Calculated properties

compound & system & method & Cl 3p contribution to the orbital from which the electron is removed in vertical ionisation [%] & RMS radius of the orbital vacated by vertical ionization [Å] \\
\hline
gaseous WCl5(OSiMe3) & name: pentachloro(trimethylsiloxo)tungsten & ωB97M-V//ωB97X-D3(BJ) & 99 & 2.1 \\